Simulation summary

| formula | method | TS Al···Br distance (bond cleavage) [angstrom] | ν_imag of the transition state (magnitude, slab frozen) [cm^-1] | transition-state net Bader charge of the adsorbate [e] | ΔE_ZPE‡ for the forward reaction [eV] |
|---|---|---|---|---|---|
| *Al(CH3CH(CH2)CH3)2Br → *Al(CH3CH(CH2)CH3)2 + *Br on γ-TiAl(110) (Al-terminated) | rev-vdW-DF2 | 3.15 | 33 | -1.22 | -0.01 |